HSE06 on r2SCAN geometries run on a-InGaZnO4 cooled at a rate of 3 × 10¹² K/s, Ga atom (bonded to 4 O; 3.52 Å from the defect) at interstitial H (charge -1; as H on metal; nearest metals Ga at 1.6 Å, In at 2.1 Å, Zn at 2.6 Å, Zn at 3.2 Å and Zn at 3.3 Å) (remark: such values missed their lab check; a learned potential made the glass; usually not the lowest form at this charge; includes a lasting rearrangement of the glass) finished: ⁷¹Ga QCC (C_Q) = 18.2 MHz